Simulation summary

Ba4In6O13 [Iba2]
functional: r2SCAN
frequency of the most intense IR-active phonon: 284 cm⁻¹
IR intensity of the most intense mode: 1315 km/mol
total integrated IR intensity: 15194 km/mol
highest polar LO phonon frequency: 731 cm⁻¹

lead cobalt tungstate [C2/m]
functional: r2SCAN+U and HSE06
frequency of the most intense IR-active phonon: 565 cm⁻¹
IR intensity of the most intense mode: 1285 km/mol
total integrated IR intensity: 12450 km/mol
highest polar LO phonon frequency: 694 cm⁻¹